Computed values

With r²SCAN, we obtain for TlTaTe3 (P63/mmc) a theoretical density of 7.73 g/cm3, a formation energy with respect to competing phases of 56 meV atom⁻¹, a cohesive energy of the solid of 3.70 eV/atom and a density of states at the Fermi level of 0.37 per eV per atom. With r2SCAN+rVV10, we obtain for EuPd2Bi2 (P4/nmm) a theoretical density of 10.55 g/cm3, a formation energy with respect to competing phases of 30 meV atom⁻¹, a cohesive energy of the solid of 3.90 eV/atom and a density of states at the Fermi level of 0.49 per eV per atom. Calculations on Li2AuF6 (P42/mnm) with r²SCAN yield a theoretical density of 5.20 g/cm3 and a cohesive energy of the solid of 3.34 eV/atom. With r2SCAN+U, we obtain for CrAsO3 (Pnma) a theoretical density of 5.50 g/cm3 and a formation energy with respect to competing phases of 140 meV atom⁻¹. Measurements on LiCoO2 (R-3m) find a density of 5.03 g/cm³. Calculations on LiCoO2 (Pmma) with r²SCAN yield a theoretical density of 5.11 g/cm3 and a cohesive energy of the solid of 4.69 eV/atom. As measured, BeF2 (amorphous) has a density of 1.986 g/cm³ (298 K). As measured, BeF2 (phase not stated) has a cohesive energy of 5.13 eV per atom (heats of formation). Calculations on BeF2 (I-4m2) with PBE yield a theoretical density of 1.37 g/cm3, a formation energy with respect to competing phases of 12 meV atom⁻¹ and a cohesive energy of the solid of 5.26 eV/atom. With PBE, we obtain for BeB2C2 (P-4m2) a theoretical density of 2.88 g/cm3, a formation energy with respect to competing phases of 169 meV atom⁻¹ and a cohesive energy of the solid of 6.34 eV/atom. Calculations on Ra2YPaO6 (Fm-3m) with r²SCAN yield a theoretical density of 8.28 g/cm3, a formation energy with respect to competing phases of -96 meV atom⁻¹ and a cohesive energy of the solid of 6.63 eV/atom. Calculations on Sm2CrN3 (Immm) with PBE yield a theoretical density of 7.91 g/cm3, a formation energy with respect to competing phases of 27 meV atom⁻¹ and a density of states at the Fermi level of 0.42 per eV per atom. With r²SCAN, we obtain for Cs4PtCN2 (C2/m) a theoretical density of 4.57 g/cm3, a formation energy with respect to competing phases of 16 meV atom⁻¹ and a cohesive energy of the solid of 3.58 eV/atom. With r²SCAN, we obtain for VCoSi (Pnma) a theoretical density of 6.50 g/cm3. Calculations on Eu2ZnH4Br2 (C2) with r²SCAN yield a theoretical density of 5.56 g/cm3, a formation energy with respect to competing phases of 40 meV atom⁻¹ and a cohesive energy of the solid of 2.99 eV/atom. With r²SCAN, we obtain for CuCr2TeSe2Cl (P41) a theoretical density of 5.38 g/cm3, a formation energy with respect to competing phases of 42 meV atom⁻¹ and a cohesive energy of the solid of 3.52 eV/atom. In experiments on AgF2 (Pbca), the density is 5.942 g/cm³ (orthorhombic). With r²SCAN, we obtain for orthorhombic AgF2 a theoretical density of 5.79 g/cm3, a formation energy with respect to competing phases of -66 meV atom⁻¹ and a cohesive energy of the solid of 2.87 eV/atom. With r²SCAN, we obtain for MoReFeB2 (Cmmm) a theoretical density of 11.55 g/cm3, a cohesive energy of the solid of 6.39 eV/atom and a density of states at the Fermi level of 0.372 per eV per atom. With r²SCAN, we obtain for Mn2Ni4AlSn (P4/mmm) a theoretical density of 7.93 g/cm3, a formation energy with respect to competing phases of 15 meV atom⁻¹, a cohesive energy of the solid of 4.35 eV/atom and a density of states at the Fermi level of 0.47 per eV per atom. Calculations on Cs2RbCoF6 (Fm-3m) with r2SCAN+U yield a theoretical density of 4.58 g/cm3. With r²SCAN, we obtain for BaTlSn (P63/mmc) a theoretical density of 7.13 g/cm3, a formation energy with respect to competing phases of -7 meV atom⁻¹, a cohesive energy of the solid of 3.07 eV/atom and a density of states at the Fermi level of 0.21 per eV per atom. Calculations on HgTlSi5As3 (R3m) with r2SCAN+rVV10 yield a theoretical density of 5.12 g/cm3, a formation energy with respect to competing phases of 111 meV atom⁻¹ and a density of states at the Fermi level of 0.00 per eV per atom. Experiment gives LaO(OH) (P21/m) a density of 5.36 g/cm³ (monoclinic). With r²SCAN, we obtain for LaO(OH) (P21/m) a theoretical density of 5.31 g/cm3, a formation energy with respect to competing phases of -27 meV atom⁻¹ and a cohesive energy of the solid of 5.76 eV/atom. With PBE, we obtain for SrPdZn (Pnma) a theoretical density of 6.28 g/cm3, a formation energy with respect to competing phases of -53 meV atom⁻¹, a cohesive energy of the solid of 2.71 eV/atom and a density of states at the Fermi level of 0.39 per eV per atom. With r²SCAN, we obtain for NiPb3 (Cmce) a theoretical density of 11.52 g/cm3, a formation energy with respect to competing phases of 78 meV atom⁻¹, a cohesive energy of the solid of 3.20 eV/atom and a density of states at the Fermi level of 0.52 per eV per atom. With r2SCAN+rVV10, we obtain for SrLu2O2F4 (P-3m1) a theoretical density of 7.57 g/cm3 and a cohesive energy of the solid of 6.45 eV/atom. With r²SCAN, we obtain for RbGdRu4P4 (P4/mmm) a theoretical density of 6.83 g/cm3, a formation energy with respect to competing phases of -2 meV atom⁻¹, a cohesive energy of the solid of 5.28 eV/atom and a density of states at the Fermi level of 0.35 per eV per atom. In the lab, YTaO4 (phase not stated) shows a density of 7.5 g/cm³ (Nb-activated phosphor). With r²SCAN, we obtain for M-YTaO4 (C2/c) a theoretical density of 7.54 g/cm3, a formation energy with respect to competing phases of -62 meV atom⁻¹ and a cohesive energy of the solid of 7.47 eV/atom. Calculations on BeAlGeN3 (Cc) with PBE yield a theoretical density of 4.23 g/cm3, a formation energy with respect to competing phases of 29 meV atom⁻¹ and a cohesive energy of the solid of 5.28 eV/atom. With PBE, we obtain for Yb2Be2Al2O7 (R-3m) a theoretical density of 4.60 g/cm3, a formation energy with respect to competing phases of 166 meV atom⁻¹, a cohesive energy of the solid of 5.76 eV/atom and a density of states at the Fermi level of 0.31 per eV per atom. With r²SCAN, we obtain for half-Heusler LiCdAs (F-43m) a theoretical density of 5.22 g/cm3, a formation energy with respect to competing phases of -73 meV atom⁻¹ and a cohesive energy of the solid of 2.43 eV/atom. Calculations on ZrPtSi (P-62m) with r²SCAN yield a theoretical density of 10.60 g/cm3, a cohesive energy of the solid of 6.52 eV/atom and a density of states at the Fermi level of 0.334 per eV per atom. With r²SCAN, we obtain for LiPrNiSn (F-43m) a theoretical density of 7.16 g/cm3 and a formation energy with respect to competing phases of 45 meV atom⁻¹. Calculations on Zr2Te4O11Cl2 (P-1) with r2SCAN+rVV10 yield a theoretical density of 4.89 g/cm3, a formation energy with respect to competing phases of -20 meV atom⁻¹ and a cohesive energy of the solid of 4.91 eV/atom. Calculations on Li2CoO3 (Cmc21) with r2SCAN+U yield a theoretical density of 3.14 g/cm3 and a formation energy with respect to competing phases of 131 meV atom⁻¹.